| compound | symmetry | system | measured | functional | remark | result |
|---|---|---|---|---|---|---|
| TaWMoN3 | #31 | neutral V_N (next to 2 Mo, 3 Ta and 1 W), 24-atom cell | - | DFT (PBEsol) | - | N(E) within ~0.4 eV of E_F 0.398 states/eV per atom |
| HfZrSn2N4Cl4 | - | sheet | - | DFT (PBE) | - | calculated bandgap 1.50 eV |
| ordered In0.25Ga0.75Se | #156 | neutral V_In, under -1% of biaxial strain in the (0001) plane, 32-atom cell | - | DFT-LDA | doubtful: the moment doesn't fit the electron count, so bands are partly filled on this k-mesh | total spin magnetic moment of the cell 0.559 μB; largest atomic spin magnetic moment 0.167 μB |
| InGaAl4N6 | #8 | - | - | PET-OMat-S (machine-learned potential) | - | formation energy from the elements -1.01 eV/atom |
| ordered Ta0.75Nb0.25Se2 | #187 | neutral V_Ta (site 2 of 2), 36-atom cell | - | PBE+D3(BJ) | - | N(E) within ~0.4 eV of E_F 0.551 states/eV per atom |
| ilmenite cadmium metastannate | #148 | - | band gap 3.07 eV (ilmenite) | DFT (PBE) | - | calculated bandgap 1.07 eV |
| Nb2W3S5Se5 | #8 | 2D sheet, 2 layers | - | PBE+D3(BJ) | doubtful | DOS at E_F 0.309 states/eV per atom |
| B3NP2 | #44 | neutral B_P, 30-atom cell | - | DFT (PBEsol) | - | calculated occupied-unoccupied gap 0.166 eV; calculated maximum gap around the Fermi energy 0.228 eV |